First-principles data

Crystal; Symmetry; System; Functional; Remark; Result
4H-SiC; P63mc; As on Si's site next to S on C's site, 4H polytype, charge +1, on the Si site with 4 C at 1.89 to 1.90 Å and the C site with 4 Si at 1.88 to 1.90 Å, atom: As with 3 C at 1.92 Å, 3 Si at 2.51 to 2.52 Å and 1 S at 2.67 Å, part of the defect; PBEsol ΔSCF on r²SCAN geometries; such values missed their lab check; As 3d XPS chemical shift vs. As on the Si site (q = +1) -1.41 eV
GaAs; -; arsenic antisite on the gallium site complexed with a carbon-on-arsenic substitution (As(Ga)–C(As)), charge -1, atom: As with 1 C at 2.05 Å and 3 As at 2.64 to 2.72 Å, part of the defect; PBEsol ΔSCF on r²SCAN geometries; "such values missed their lab check; one k-point can split like atoms by about 0.3 eV; less sure, as charge may have moved towards the hole"; As 3d core-level binding energy shift from the defect-free crystal 0.47 eV
Al2O3 on As-terminated In0.5Ga0.5As(001); -; "As atom (bonded to 1 As at 2.47 Å, 1 Ga at 2.51 Å and 2 In at 2.65 to 2.68 Å; bonded to the added As; 6.8 Å into the In0.5Ga0.5As from the interface) at As on Ga's site with added H (charge +1; 8.8 Å into the In0.5Ga0.5As from the interface) in a stack"; PBEsol ΔSCF on HSE06 geometries; "atoms' shifts narrowly missed their lab check; one small model of the interface; the alloy is an ordered stand-in"; "EB(As 3d) − ⟨EB⟩(As 3d inside defect-free In0.5Ga0.5As) 0.53 eV; As 3d binding energy shift due to initial-state effects, relative to the line averaged over the In0.5Ga0.5As interior before the defect is introduced 0.59 eV; core-hole screening term in the arsenic 3d photoemission shift from the mean line inside the In0.5Ga0.5As before the defect is introduced -0.06 eV"
AlAs; -; aluminum vacancy complexed with the arsenic vacancy (V(Al)–V(As)), charge 0, atom: As with 4 Al at 2.41 to 2.51 Å, 4.0 Å from the defect; r²SCAN ΔSCF; "such values missed their lab check; one k-point can split like atoms by about 0.3 eV"; "As 3d core-level binding energy shift from the defect-free crystal 0.42 eV; As 3d BE shift due to initial-state effects, relative to the perfect lattice 0.44 eV; screening contribution to the As 3d binding-energy shift with respect to the pristine crystal -0.02 eV"
HfO2 on In-terminated InAs(001); -; "As atom (bonded to 1 Si at 2.42 Å and 3 In at 2.67 to 2.74 Å; bonded to the added Si; 1.9 Å into the InAs from the interface) at an In dangling bond (backed by two As and one O) with Si in place of the In (charge +1; spin moment 1 μB; 0.1 Å into the InAs from the interface) in a stack"; r²SCAN ΔSCF on HSE06 geometries; "atoms' shifts narrowly missed their lab check; one small model of the interface; the mean of any spin-split line"; As 3d chemical shift relative to the same atom in the absence of the defect 0.20 eV
CuAu-I ordered InGaAs2; P-4m2; Hg on Ga's site, In and Ga in alternate (001) planes (the real alloy is mostly random), charge -1, atom: As with 1 Ga at 2.42 Å, 2 In at 2.59 Å and 1 Hg at 2.63 Å, 2.6 Å from the defect; PBEsol ΔSCF on r²SCAN geometries; "such values missed their lab check; one k-point can split like atoms by about 0.3 eV"; As 3d core-level binding energy shift from the defect-free crystal -0.45 eV
zinc-blende CdTe; F-43m; As on Te's site next to a vacancy of Te, charge +1, atom: As with 4 Cd at 2.54 to 2.61 Å, part of the defect; PBEsol ΔSCF on r²SCAN geometries; such values missed their lab check; As 3d XPS chemical shift vs. As on the Te site (q = -1) 0.56 eV
Ge; -; arsenic at a substitutional site complexed with tin at a substitutional site (As(Ge)–Sn(Ge)), at the measured lattice, charge +1, atom: As with 3 Ge at 2.48 Å and 1 Sn at 2.63 Å, part of the defect; HSE06 ΔSCF on r²SCAN geometries; "such values missed their lab check; one k-point can split like atoms by about 0.3 eV"; As 3d XPS chemical shift vs. As on the Ge site (q = +1) -0.11 eV